Simulation summary

[r2SCAN+rVV10] monoclinic Na3GeSe3 (space group P21/c, no. 14): calculated density = 3.58 g/cm3, decomposition energy ΔE_d (compound minus competing phases) = -2 meV per atom, cohesive energy = 3.24 eV/atom